First-principles data

According to r²SCAN, L10 AgPd (remark: doubtful: it includes the strain energy of another functional's geometry) has a ΔE_mix vs. Fm-3m Ag and Fm-3m Pd of -65.26 meV atom⁻¹.